Computed values

CsAuAmSe3 [Cmcm] / r²SCAN+rVV10 / EFG tensor eigenvalue Vzz for Au -10.6 ×10²¹ V/m² / η of the EFG at Au 0.03
NaCaPt2P2 [Pmc21] / r2SCAN / visible light transmittance of a 10 nm film 42 %
Lu2WO6 [P212121], interstitial Lu (Lu_i), at the chemical potential limit most favorable to the defect / r²SCAN with HSE06 band edges (remark: further charges may be stable) / defect formation energy at mid-gap 0.08 eV
Pd3Pt4Sb [I4/mmm] / r2SCAN / EFG tensor eigenvalue Vzz for Pt -8.57 ×10²¹ V/m² / η of the EFG at Pt 0.18
hexagonal NbAu2 (11-20)/cubic PbS (100) interface / r²SCAN+rVV10 with HSE06 band edges (remark: this method failed a lab check: a barrier's change between two metals on one substrate) / electron barrier height 0.05 eV
rhombohedral lanthanum aluminate, defect pair of a Sr-for-La substitution and a F-for-O substitution (Sr_La–F_O) / HSE06 (remark: shallow levels aren't counted) / highest stable q 1 e / lowest charge at which the defect is stable 0 e
Co5Ir2 [C2/m], 193Ir Mössbauer spectrum / r2SCAN / Mössbauer quadrupole splitting of iridium -0.63 mm/s / EFG tensor eigenvalue Vzz for Ir -4.02 ×10²¹ V/m² / η of the EFG at Ir 0.29
cubic PbS (110)/cubic Y2O3 (110) junction / r²SCAN+rVV10 with HSE06 band edges (remark: this method missed its lab check) / conduction band step from Y2O3 to PbS -3.06 eV